Computed values

Crystal & Case & Theory & Shortest bond length Rh-Rh [Å] & Longest bond length Rh-Rh [Å] & Bond length Rh-N (to the adsorbate) [Å] \\
\hline
Rh(111) (clean surface) & surface Rh atom (bonded to 9 Rh, and to N of the adsorbate; 0.1 Å above the adsorbate-free surface's top heavy atom) beside intact adsorbed MeNH2, at a coverage of 1.01/nm² & r²SCAN+rVV10 & 2.69 & 2.73 & 2.13 \\